formula, space group, system, method, remark, ¹⁴N isotropic hyperfine coupling constant [MHz], dipolar hyperfine coupling T of ¹⁴N (A∥ = A_iso + 2T) [MHz], ¹⁴N quadrupole coupling constant e²qQ/h [MHz], Voronoi spin population of the atom [electrons]
beta-Si3N4, P63/m, "Sb on Si's site, charge 0, spin 1/2, about Cs symmetry, nucleus: N with 2 Si at 1.70 to 1.71 Å and 1 Sb at 1.99 Å, 1.99 Å from the atom with the most spin", PBEsol on HSE06 geometries, this charge is never the stable one, 29.5, 3.70, -2.48, 0.072